Simulation summary

r2SCAN gives a neutral Pd vacancy in Sr3PdGa3 (P-1) (28-atom cell) an average displacement of first-nearest-neighbor atoms away from the defect site of -0.038 angstrom and a largest displacement of a host atom of 0.498 angstrom.
r2SCAN gives a neutral Cd vacancy (site 5 of 6) in Cd6HgTe7 (R3m) (42-atom cell) an average displacement of first-nearest-neighbor atoms away from the defect site of -0.217 angstrom and a largest displacement of a host atom of 0.259 angstrom.
PBEsol predicts that a neutral Hg-site vacancy (V(Hg)) (site 2 of 2) in Hg₂Cd₂PbSe₅ (P1) (periodic cell with 30 atoms) has an average displacement of first-nearest-neighbor atoms away from the defect site of -0.163 angstrom and a largest displacement of a host atom of 0.454 angstrom.
PBEsol gives a neutral Fe vacancy (next to 3 Fe, 1 Mn and 8 Ni) in MnFe3Ni4 (P2/m) (32-atom cell) (remark: doubtful) an average displacement of first-nearest-neighbor atoms away from the defect site of -0.033 angstrom and a largest displacement of a host atom of 0.137 angstrom.
r2SCAN gives a neutral Sr-site vacancy (V(Sr)) (14-fold site) in InSr₅Ge₂ (Fmmm) (periodic cell with 32 atoms) an average displacement of first-nearest-neighbor atoms away from the defect site of -0.068 angstrom and a largest displacement of a host atom of 0.261 angstrom.
PBEsol gives neutral Ni on the Pt site (Ni(Pt)) in Ni₃Pt₂Y (P6/mmm) (periodic cell with 36 atoms) an average displacement of first-nearest-neighbor atoms away from the defect site of -0.050 angstrom and a largest displacement of a host atom of 0.051 angstrom.
r2SCAN gives neutral N on the C site (N(C)) (site 2 of 3) in Hf₈C₄N₃ (C2/m) (periodic cell with 30 atoms) an average displacement of first-nearest-neighbor atoms away from the defect site of 0.013 angstrom and a largest displacement of a host atom of 0.031 angstrom.
r2SCAN gives a neutral Ga vacancy (next to 3 N) in Ga3N2As (P63mc) (48-atom cell) an average displacement of first-nearest-neighbor atoms away from the defect site of -0.005 angstrom and a largest displacement of a host atom of 2.235 angstrom.
r2SCAN gives a neutral Ga-site vacancy (V(Ga)) (site 2 of 5) in AlGa₅InAs₇ (R3m) (periodic cell with 42 atoms) an average displacement of first-nearest-neighbor atoms away from the defect site of -0.145 angstrom and a largest displacement of a host atom of 0.201 angstrom.
r2SCAN predicts that a neutral Cu-site vacancy (V(Cu)) (next to 9 Cu and 3 Si) in pentacopper silicide (P6̄2m) (periodic cell with 36 atoms) has an average displacement of first-nearest-neighbor atoms away from the defect site of -0.032 angstrom and a largest displacement of a host atom of 0.036 angstrom.
r2SCAN gives a neutral Zr-site vacancy (V(Zr)) (next to 1 Bi and 11 Zr) in BiZr₈ (I4/mmm) (periodic cell with 27 atoms) an average displacement of first-nearest-neighbor atoms away from the defect site of -0.009 angstrom and a largest displacement of a host atom of 0.139 angstrom.
r2SCAN gives a neutral In-site vacancy (V(In)) in InAuZr (P6₃/mmc) (periodic cell with 36 atoms) an average displacement of first-nearest-neighbor atoms away from the defect site of -0.054 angstrom and a largest displacement of a host atom of 0.238 angstrom.
r2SCAN predicts that neutral Sn on the Zr site (Sn(Zr)) in MoZr₂SnS₈ (C2/m) (periodic cell with 24 atoms) has an average displacement of first-nearest-neighbor atoms away from the defect site of 0.011 angstrom and a largest displacement of a host atom of 0.230 angstrom.
PBEsol predicts that a neutral O vacancy (3-fold site) in Cs4Sb2O5 (Cm) (44-atom cell) has an average displacement of first-nearest-neighbor atoms away from the defect site of -0.287 angstrom and a largest displacement of a host atom of 0.461 angstrom.
HSE06 predicts that a neutral Hg-site vacancy (V(Hg)) (next to 2 S and 2 Te) in Hg₂MgSTe₂ (Cm) (periodic cell with 36 atoms) has an average displacement of first-nearest-neighbor atoms away from the defect site of -0.335 angstrom and a largest displacement of a host atom of 1.017 angstrom.
r2SCAN predicts that a neutral Sb-site vacancy (V(Sb)) (site 6 of 6) in Al₂Ga₂AsSb₃ (Pm) (periodic cell with 32 atoms) has an average displacement of first-nearest-neighbor atoms away from the defect site of -0.242 angstrom and a largest displacement of a host atom of 0.993 angstrom.